BaOs2Si2 (Fddd, orthorhombic) was studied in DFT-r2SCAN, where its magnitude of the Os quadrupole coupling constant equals 579 MHz and its highest nuclear quadrupole resonance frequency of osmium equals 297 MHz.